Simulation summary

With r²SCAN+rVV10, we obtain for SiH3(NiPr2) on amorphous InGaZnO4 with 6.9 OH/nm² (coverage 0.86 × 10¹⁴ cm⁻², molecular state) (remark: not checked against measurements; one small patch, and a learned potential made the glass; the surface is metastable, as it has a lower form) an adsorbate binding energy E_b (more negative = stronger binding) of -0.96 eV. Calculations on m-ZrO2 (space group P21/c) with substitutional Y at 6.25% and Ga at 6.25% of cation sites plus charge-compensating vacancies at 3.12% of O sites (unstressed, disorder represented by a single Zr28Y2Ga2O62 quasirandom cell) with HSE06 hybrid DFT (remark: not checked against measurements) yield a calculated E_g (counting any defect levels) of 5.24 eV. Calculations on F on O's site next to a vacancy of O in alpha-quartz SiO2 [P3221] (in its lowest form at each charge) with HSE06 hybrid DFT (remark: not checked against measurements) yield a change in defect formation energy at -1.5% volumetric strain under hydrostatic deformation, charge state -1, Fermi level at the VBM of -53 meV, a change in defect formation energy at +1.5% volumetric strain under hydrostatic deformation, charge state -1, Fermi level at the VBM of 64 meV, a strain-induced shift in formation energy under -2% in-plane biaxial strain on (001), q = -1, E_F = E_VBM of -84 meV, a strain-induced shift in formation energy under +2% in-plane biaxial strain on (001), q = -1, E_F = E_VBM of 182 meV, a formation enthalpy change of the defect in charge state -1 with uniaxial loading along [100] to -1% strain, preferred orientation, Fermi energy at the valence-band edge of -53 meV and a formation enthalpy change of the defect in charge state -1 with uniaxial loading along [100] to +1% strain, preferred orientation, Fermi energy at the valence-band edge of 1 meV. Calculations on CHC(ads) on TiSi2(021) (C49 structure, Si termination, a < c < b) with rev-vdW-DF2 (remark: this method missed its lab check) yield a formation energy ΔE_f with respect to gaseous CH4 and H2 of 2.59 eV. With r²SCAN with semicore states, we obtain for a Zn atom (bonded to 4 O at 1.90 to 2.09 Å) in amorphous mixed oxide of indium, gallium and zinc in the atomic proportions 4:2:3 (melt-quench model no. 3, without defects) (remark: such values missed their lab check; a learned potential made the glass) a ⁶⁷Zn quadrupole coupling constant (C_Q) of 20.1 MHz. With ωB97M-V/SMD//B3LYP-D4 with 12 explicit outer waters, we obtain for Sn(C3H4N2)(H2O)3²⁺ (aq) (seesaw, singlet, ligand bound by 1 ring N, protonated at ring N; ligand, in any protonation state: pyrazole) a total charge on the outer waters from IAO population analysis of 0.47 e. Calculations on iridium interstitial in amorphous Cu50Ta50 (largest interstitial voids as initial sites, relaxed, arithmetic mean over sites) with PBEsol on r²SCAN geometries (remark: not checked against measurements; a learned potential made the glass; other atoms move most in some hops) yield an E_sol at the saddle point of the easiest hop, referenced to bulk Ir of 1.13 eV. With HSE06 hybrid DFT, we obtain for Ga on Mo's site in 3R-MoS2 [R3m] (remark: a charge may not be stable; not checked against measurements) a lowest stable defect charge state of -3 e.